Calculated properties

reconstruction of clean monoclinic HfO2(001) in which S was then put in place of O at 11.4 per nm², recoil ejection of HfS from the surface, one trajectory at a recoil energy of 19.54 eV, collective outward-normal kick to HfS including bridging ligands, 2 Hf-O, 4 Hf-S and 2 S-Hf surface bonds, Hf 1.36 Å below the highest atom, 1.06 nm² cell, 0 K; r²SCAN molecular dynamics; kinetic energy of the HfS along the normal (at 106.32 fs): 7.12 eV; kinetic energy of the HfS along the normal (at 127.17 fs): 5.31 eV; kinetic energy of the HfS along the normal (at 151.03 fs): 3.92 eV; kinetic energy of the HfS along the normal (at 178.03 fs): 2.86 eV; kinetic energy of the HfS along the normal (at 211.03 fs): 1.94 eV; kinetic energy of the HfS along the normal (at 253.03 fs): 1.35 eV